{"formula": "BaGa3Al", "sg": "I4mm, #107", "case": "(100) face, 13.6 Å film", "xc": "r²SCAN+SOC", "surface energy [J/m²]": 0.8}
{"formula": "K4BeP2", "sg": "R-3m, #166", "case": "(11-20) face, 8.3 Å film", "xc": "HSE06 hybrid DFT", "surface energy [J/m²]": 0.4}
{"formula": "Hf3Zr2C2N3", "sg": "I4mm, #107", "case": "(110) face, 9.1 Å film", "xc": "HSE06 hybrid DFT", "remark": "doubtful: it includes the strain energy of another functional's geometry", "surface energy [J/m²]": 1.6}
{"formula": "β-LiSn", "sg": "I41/amd, #141", "case": "(001) face, 17.1 Å film", "xc": "r²SCAN+SOC", "remark": "doubtful: it includes the strain energy of another functional's geometry", "surface energy [J/m²]": 0.7}
{"formula": "MgPt2In", "sg": "I4/mmm, #139", "case": "(100) face, 6.2 Å film", "xc": "HSE06 hybrid DFT", "remark": "doubtful: it includes the strain energy of another functional's geometry", "surface energy [J/m²]": 1.3}
{"formula": "In4AlP3Sb2", "sg": "I-4m2", "case": "(100) surface, 8.6 Å film", "xc": "AM05", "remark": "doubtful: it includes the strain energy of another functional's geometry", "surface energy [J/m²]": 0.6}
{"formula": "Zr2O", "sg": "P-3m1, #164", "case": "(11-20) face, 6.5 Å film", "xc": "DFT-LDA", "remark": "doubtful: it includes the strain energy of another functional's geometry", "surface energy [J/m²]": 2.3}
{"formula": "BaInP", "sg": "Pnma", "case": "(100) surface, 15.2 Å film", "xc": "HSE06 hybrid DFT", "remark": "doubtful: it includes the strain energy of another functional's geometry", "surface energy [J/m²]": 0.8}
{"formula": "V2Pt3Pd", "sg": "Cmmm, #65", "case": "(010) face, 11.4 Å film", "xc": "DFT (PBEsol)", "surface energy [J/m²]": 2.9}
{"formula": "ZrAu2Ga", "sg": "Fm-3m, #225", "case": "(110) face, 9.3 Å film", "xc": "r²SCAN+rVV10+SOC", "remark": "doubtful: it includes the strain energy of another functional's geometry", "surface energy [J/m²]": 1.4}
{"formula": "GaAl3P2As2", "sg": "P3m1, #156", "case": "(11-20) face, 9.8 Å film", "xc": "HISS", "remark": "doubtful: it includes the strain energy of another functional's geometry", "surface energy [J/m²]": 0.8}
{"formula": "Ag2CdSiS4", "sg": "I-42m, #121", "case": "(100) face, 13.8 Å film", "xc": "DFT (PBEsol)", "surface energy [J/m²]": 0.7}
{"formula": "Zr2CuZn6", "sg": "P-3m1, #164", "case": "(10-10) face, 9.3 Å film", "xc": "BEEF-vdW", "remark": "doubtful: it includes the strain energy of another functional's geometry", "surface energy [J/m²]": 1.4}
{"formula": "BaPtGa", "sg": "P213, #198", "case": "(001) face, 6.8 Å film", "xc": "r2SCAN meta-GGA", "surface energy [J/m²]": 0.8}
{"formula": "NbRu3Ni2Al4", "sg": "Amm2", "case": "(010) surface, 6.3 Å film", "xc": "r2SCAN meta-GGA", "surface energy [J/m²]": 2.3}
{"formula": "Ca4YIn5", "sg": "P4/mmm, #123", "case": "(110) face, 5.4 Å film", "xc": "HISS", "remark": "doubtful: it includes the strain energy of another functional's geometry", "surface energy [J/m²]": 0.7}